| compound | space group | case | functional | result |
|---|---|---|---|---|
| Al5C3N | P63/mmc | electrons | HSE06 + SOC | thermoelectric power at 900 K and a carrier density of 1e+18 cm⁻³ -621 uV/K; thermoelectric power at 900 K and a carrier density of 1e+19 cm⁻³ -423 uV/K; thermoelectric power at 900 K and a carrier density of 1e+20 cm⁻³ -232 uV/K |
| Br2Cl6Ir | C2/c | - | r2SCAN+rVV10 shifted to the HSE06 gap | direct-transition absorption onset at α = 10 × 10⁴ cm⁻¹ 2.24 eV |